[r2SCAN+rVV10] CaAg(010) (Cmcm)/aluminum nitride (10-10) (P63mc) interface: shortest interatomic distance across the interface = 2.34 Å, interfacial dipole = -1.04 eV
[r2SCAN+rVV10] palladium ditelluride (0001) (P-3m1)/zinc telluride (110) (F-43m) interface: shortest interatomic distance across the interface = 2.71 Å, interfacial dipole = 0.106 eV
[r2SCAN+rVV10] YPt2(110) (Fd-3m)/lithium antimonide (110) (Fm-3m) interface, fit 2: shortest interatomic distance across the interface = 2.48 Å, interfacial dipole = 0.667 eV
[r2SCAN+rVV10] SrPd2(110) (Fd-3m)/lanthanum aluminate (10-14) (R-3c) interface: shortest interatomic distance across the interface = 2.33 Å, interfacial dipole = -0.339 eV
[r2SCAN+rVV10] La2BiO2(101) (I4/mmm)/gallium phosphide (100) (F-43m) interface: shortest interatomic distance across the interface = 1.91 Å, interfacial dipole = -2.92 eV
[r2SCAN+rVV10] Pbam Y4C5(010) on Fd-3m C(111): shortest interatomic distance across the interface = 1.52 Å
[r2SCAN+rVV10] AuZn(110) (Pm-3m)/hafnium triselenide (001) (P21/m) interface: shortest interatomic distance across the interface = 2.55 Å, interfacial dipole = -0.0865 eV
[r2SCAN+rVV10] Nb21S8(100) (I4/m)/barium selenide (100) (Fm-3m) interface: shortest interatomic distance across the interface = 2.77 Å, interfacial dipole = 1.74 eV
[r2SCAN+rVV10] calcium fluoride (111) (Fm-3m)/zinc sulfide (111)A (F-43m) interface, fit 2: shortest interatomic distance across the interface = 2.09 Å
[r2SCAN+rVV10] cobalt(0001) (P63/mmc)/lead fluorobromide (001) (P4/nmm) interface: shortest interatomic distance across the interface = 2.57 Å, interfacial dipole = 0.0243 eV
[r2SCAN+rVV10] CuAu3(111) (Pm-3m)/tungsten diselenide (0001) (P63/mmc) interface: shortest interatomic distance across the interface = 2.94 Å, interfacial dipole = 0.782 eV
[r2SCAN+rVV10] P42/mnm RuO2(100) on R3c BiAlO3(11-20): shortest interatomic distance across the interface = 1.90 Å, interfacial dipole = 0.156 eV
[r2SCAN+rVV10] Co2AlSi2(0001) (P-3m1)/aluminum nitride (10-10) (P63mc) interface: shortest interatomic distance across the interface = 1.79 Å, interfacial dipole = 1.30 eV
[r2SCAN+rVV10] aluminum(100) (Fm-3m)/platinum digermanide (101) (Pnnm) interface: shortest interatomic distance across the interface = 2.52 Å
[r2SCAN+rVV10] P4/mmm TiAl(001) on F-43m ThNiSn(100): shortest interatomic distance across the interface = 2.42 Å, interfacial dipole = 0.697 eV
[r2SCAN+rVV10] magnesium tantalate (101) (P42/mnm)/silica(10-10) (P3221) interface: shortest interatomic distance across the interface = 1.60 Å
[r2SCAN+rVV10] Co2MnSi(111) (Fm-3m)/cadmium bromide (0001) (P63mc) [4H polytype] interface: shortest interatomic distance across the interface = 2.45 Å
[r2SCAN+rVV10] Pm-3m YZn(110) on Fm-3m SrS(100), fit 2: shortest interatomic distance across the interface = 2.87 Å, interfacial dipole = 1.79 eV
[r2SCAN+rVV10] tungsten(110) (Im-3m)/praseodymium oxysulfide (0001) (P-3m1) interface: shortest interatomic distance across the interface = 2.03 Å, interfacial dipole = 2.35 eV
[r2SCAN+rVV10] dicobalt silicide (001) (Pnma)/boron(01-12) (R-3m) interface, fit 2: shortest interatomic distance across the interface = 1.90 Å, interfacial dipole = 0.161 eV
[r2SCAN+rVV10] gold(100) (Fm-3m)/cesium bromide (110) (Pm-3m) interface, fit 2: shortest interatomic distance across the interface = 2.95 Å, interfacial dipole = 1.78 eV
[r2SCAN+rVV10] gold(110) (Fm-3m)/YAG(110) (Ia-3d) interface: shortest interatomic distance across the interface = 2.09 Å
[r2SCAN+rVV10] R-3m Sb(01-15) on I4mm BaSrTi2O6(110) [perovskite (100)]: shortest interatomic distance across the interface = 2.83 Å, interfacial dipole = -0.347 eV
[r2SCAN+rVV10] gold(100) (Fm-3m)/sodium fluoride (100) (Fm-3m) interface: shortest interatomic distance across the interface = 2.85 Å, interfacial dipole = 0.736 eV
[r2SCAN+rVV10] dimolybdenum boride (001) (I4/mcm)/zinc germanium arsenide (100) (I-42d) interface: shortest interatomic distance across the interface = 2.51 Å, interfacial dipole = 0.873 eV
[r2SCAN+rVV10] dimolybdenum nitride (001) (I41/amd)/titanium dioxide (100) (P42/mnm) interface: shortest interatomic distance across the interface = 2.02 Å, interfacial dipole = -1.71 eV
[r2SCAN+rVV10] P63/mmc MnAs(10-10) on Fm-3m CaS(100): shortest interatomic distance across the interface = 2.95 Å, interfacial dipole = 0.853 eV
[r2SCAN+rVV10] trititanium aluminide (10-10) (P63/mmc)/boron arsenide (110) (F-43m) interface: shortest interatomic distance across the interface = 2.28 Å, interfacial dipole = -0.351 eV
[r2SCAN+rVV10] gold(111) (Fm-3m)/nickel monosilicide (111) (Pnma) interface: shortest interatomic distance across the interface = 2.46 Å
[r2SCAN+rVV10] Y4C5(110) (Pbam)/calcium sulfate (010) (Cmcm) interface: shortest interatomic distance across the interface = 2.33 Å, interfacial dipole = 0.833 eV
[r2SCAN+rVV10] TbMg(100) (Pm-3m)/indium fluoride (10-14) (R-3c) interface: shortest interatomic distance across the interface = 2.14 Å, interfacial dipole = -2.71 eV
[r2SCAN+rVV10] YMg(110) (Pm-3m)/zinc sulfide (110) (F-43m) interface: shortest interatomic distance across the interface = 2.77 Å, interfacial dipole = -0.410 eV